- adsorbate-free GaAs(110), reaction InCH3(g) → InCH3* (adsorption of a growth species), 1.35 nm² cell: r2SCAN+rVV10 (remark: not checked against measurements) adsorption energy E<sub>ads</sub> (negative if bound) -1.94 eV